orthorhombic CaGa$_2$Sn (Pnma), (100) facet, thickness t = 10.7 Å | PET-OMAD-S (machine-learned potential) | surface energy 0.6 J/m2
tetragonal MgHfSb (P4/nmm), (001) facet, thickness t = 7.3 Å | r²SCAN | surface energy 0.6 J/m2